- orthorhombic CuS (Cmcm), (001) surface, 5.5 Å film: DFT (PBEsol) density of states N(E) averaged over approximately EF ± 0.2 eV 0.735 states/eV per atom
- 1H-CaAlSi: r2SCAN meta-GGA density of states N(E) averaged over approximately EF ± 0.2 eV 0.320 states/eV per atom, mean Fermi velocity ⟨vF⟩ 6.867 10⁵ m/s